{"formula": "tetragonal PtAu", "sg": "P4/mmm", "xc": "EAM (force field)", "remark": "doubtful: it relaxed to a cell whose proportions differ from the given one's by over 8%", "volume per atom [A^3/atom]": 17}
{"formula": "tetragonal Al2In2Na3K", "sg": "P-4m2", "case": "Tl_In (site 2 of 2), substitution level 1/8", "xc": "PBE+D3", "mean density of states in a window of roughly ±0.4 eV centred on E_F [states/eV per atom]": 0.226}